Simulation summary

We ran r²SCAN on AgSc6S4 (Cmcm) and found that its width of the hyperbolic region is 0.00 eV and its mean imaginary dielectric constant ε₂ due to interband transitions at wavelengths of 800 to 2500 nm is 31.
We ran r2SCAN+rVV10 shifted to the HSE06 gap on C7H5O2I (P21, #4) and found that its long-wavelength refractive index is 2.04, its ion-clamped dielectric constant is 4.15, its n at 589 nm is 2.20, its static electronic birefringence is 0.549, its 589 nm birefringence is 0.685 and its Vd is 6.3.
We ran r²SCAN on Sc2HfC2 (R-3m, #166) and found that its ωp is 3.35 eV, its root-mean-square Fermi velocity is 4.15 ×10⁵ m/s, its interconnect figure of merit ρλ is 18.5 ×10⁻¹⁶ Ω m², its ωp,min is 1.27 eV, its largest intraband plasma frequency is 4.01 eV and its product of resistivity and electron mean free path along the most favourable axis is 13.0 ×10⁻¹⁶ Ω m².
When YSc2ZrS4 (P2/m, #10) is calculated with r²SCAN, the lightness (L*) is 89, the CIE a* is -2, the CIELAB yellow-blue coordinate b* is 23 and the CIELAB chroma is 23.